Computed values

* CsIBr$_{6}$ in R$\bar{3}$m, rhombohedral: DFT (PBEsol) bulk modulus K 10 GPa